{"formula": "tetragonal Rb₄Ti₃F₁₃", "sg": "#82", "xc": "r²SCAN+U", "remark": "the magnetic order is undecided", "magnetic moment [μB per atom]": 0.1}
{"formula": "tetragonal GdOsSi", "sg": "#129", "xc": "r²SCAN", "magnetic moment [μB per atom]": 2.6}
{"formula": "orthorhombic BaGdScO₄", "sg": "#63", "xc": "r²SCAN", "magnetic moment [μB per atom]": 0.0}
{"formula": "tetragonal Mn₂O₃ (manganese(III) oxide)", "sg": "#87", "xc": "r²SCAN", "magnetic moment [μB per atom]": 0.0}
{"formula": "rhombohedral NaBiHf₂O₆", "sg": "#146", "xc": "r²SCAN+rVV10", "magnetic moment [μB per atom]": 0.0}
{"formula": "Cr3B", "sg": "Pm-3n", "xc": "r²SCAN", "magnetic moment [μB per atom]": 0.0}
{"formula": "tetragonal RbMnClF₄", "sg": "#123", "xc": "r²SCAN+U", "magnetic moment [μB per atom]": 0.0}
{"formula": "orthorhombic TiRhSi", "sg": "#62", "xc": "r²SCAN", "magnetic moment [μB per atom]": 0.0}
{"formula": "K2Cr3SbO8", "sg": "P21/c", "xc": "r²SCAN+U", "magnetic moment [μB per atom]": 0.0}
{"formula": "CsRb2OCl", "sg": "I4/mcm", "xc": "HSE", "magnetic moment [μB per atom]": 0.0}
{"formula": "elpasolite K₂NaTiF₆", "xc": "r²SCAN", "remark": "the magnetic order is undecided", "magnetic moment [μB per atom]": 0.1}
{"formula": "tetragonal IrBe₂", "sg": "#129", "xc": "r²SCAN", "magnetic moment [μB per atom]": 0.0}
{"formula": "Hg3AlF6", "sg": "R-3m", "xc": "r²SCAN", "magnetic moment [μB per atom]": 0.0}
{"formula": "hexagonal Cr₂B (dichromium boride)", "sg": "#180", "xc": "GGA-PBE", "magnetic moment [μB per atom]": 0.0}
{"formula": "tetragonal Ba₃Ru₂O₇", "sg": "#139", "xc": "r²SCAN", "remark": "the magnetic order is undecided", "magnetic moment [μB per atom]": 0.3}
{"formula": "GdAg4Ge2", "sg": "Cmmm", "xc": "r²SCAN", "magnetic moment [μB per atom]": 0.0}